Simulation summary

Ag4 Al4 Cu3 in I4/mmm
functional: a learned potential, on a structure that the potential relaxed and DFT didn't
volume by a learned potential, on a structure that it relaxed and DFT didn't: 14.63 Å³ per atom
formation energy by a learned potential, on a structure that it relaxed and DFT didn't: -0.085 eV per atom
energy above rivals by a learned potential, on a structure that it relaxed and DFT didn't: 52 meV per atom